DFT results

bare α-Al2O3(0001), C atom (in C3H8N; bonded to 2 H, N and C) of the adsorbed product of the step Hf(NEtMe)4 → Hf(NEtMe)3* + NEtMe*, coverage 0.73 per nm² by PBEsol ΔSCF on r2SCAN+rVV10 geometries (remark: not checked against measurements; the product may have lower forms) => XPS chemical shift of C 1s vs. C bonded to 2 H, N and C in Hf(NEtMe)4(g) -1.27 eV
free-standing 2H-WSe$_{2}$ monolayer with C at the Se site by r2SCAN+rVV10 => charge state with the lowest formation energy at midgap E$_{F}$ 0.00 e
a-SiO$_{2}$ (4.1 OH/nm²), reaction O-H* + HfCpCl3 → O-Hf(C5H5)Cl2* + HCl (HfCpCl3 = trichloro(cyclopentadienyl)hafnium) at a full inhibitor layer of acetic acid (bound by AcOH + OH* → C2H3O2* + H2O; 3.4 per nm²), less one molecule per cell,, A = 1.45 nm², P = 10 Pa by transition-state theory on rev-vdW-DF2//r2SCAN+rVV10 (remark: not checked against measurements; one patch of a glass that a learned potential made; the slab has a lower form; with estimated vibrations) => base-10 logarithm of the per-site net rate in s⁻¹ at 150 °C, assuming no competing reactions 0.4, base-10 logarithm of the per-site net rate in s⁻¹ at 250 °C, assuming no competing reactions 0.1, base-10 logarithm of the per-site net rate in s⁻¹ at 350 °C, assuming no competing reactions 0.0
the gas-phase ion-pair formation e⁻ + CF3CH2CHF2 → CF3CH2⁻ + CHF2⁺ + e⁻, parent molecule: 1,1,1,3,3-pentafluoropropane by ωB97M-V//ωB97X-D3(BJ) (remark: not checked against measurements) => thermochemical threshold E$_{th}$(0 K) 11.18 eV
otherwise hydrogen-terminated Si(001) 2x1 surface, reaction SiHCl(g) → SiHCl* (addition to dangling bonds; the Si atom bridges the two sites) at the two atoms of one dimer (bare Si and bare Si), 2.36 nm² surface cell by r2SCAN+rVV10 => ΔZPE of reaction (separated reactants → product) 0.11 eV
cubic Sc$_{2}$O$_{3}$ (Ia$\bar{3}$, no. 206), substitutional F on the O site (F$_{\mathrm{O}}$), global-minimum configuration found for each charge state by r²SCAN (remark: not checked against measurements) => relaxation volume ΔV$_{rel}$ of the +1 charge state, Fermi energy at the valence band edge 1.2 Å3, V$_{rel}$ (q = +1, E$_{F}$ = CBM) 2.5 Å3, min. slope of formation energy vs. (001) biaxial tensile strain across orientational variants of the defect, q = +1, E$_{F}$ = VBM -19 meV/%, upper bound over defect orientations of the formation energy change per unit tensile biaxial strain in the (001) plane, charge +1, Fermi level at VBM -8 meV/%, strain derivative of the defect formation energy for uniaxial stress along [110] (tensile strain positive), charge state +1, E$_{F}$ at the VBM, minimum over defect orientations -11 meV/%, maximum strain derivative of the defect formation energy over orientations, uniaxial tension along [110], charge state +1, Fermi level at the VBM 5 meV/%
clean Si(001)-2×1, reaction BH3(g) → BH2* + H* (dissociative adsorption; BH2 goes to the Si atom and H to the P atom) at the two atoms of one dimer (bare Si and bare P), 2.36 nm² cell by r2SCAN+rVV10 => difference in zero-point energy between the transition state and the adsorbed state -0.08 eV, zero-point energy correction to the transition-state energy relative to the separated reactants 0.03 eV, ZPE correction to the adsorption energy of the unreacted adsorbed state 0.11 eV, ΔZPE of reaction (separated reactants → product) 0.08 eV
ZrNi$_{2}$Al$_{5}$ (I4/mmm, no. 139), single-crystalline, (111) top surface, in-plane current with I ⟂ [1$\bar{1}$0], specularity parameter p = 0 at all surfaces by r2SCAN + a Boltzmann size-effect model (remark: not checked against measurements; its bulk resistivity comes from a calculation that missed its lab check) => square-wire resistivity at 295 K and 5 nm linewidth 113 micro-ohm cm, square-wire resistivity at 295 K and 10 nm linewidth 69.7 micro-ohm cm, square-wire resistivity at 295 K and 20 nm linewidth 47.4 micro-ohm cm